Calculated properties

When CaNiGeH (No. 129) is calculated with isotropic Eliashberg theory in PBEsol, the isotropic Eliashberg Tc is 0.1 K.
When Ca2Rh3As (No. 166) is calculated with isotropic Eliashberg theory in PBEsol, the isotropic Eliashberg Tc is 0.3 K.
When HfTiAl (No. 194) is calculated with isotropic Eliashberg theory in PBEsol, the isotropic Eliashberg Tc is 0.6 K.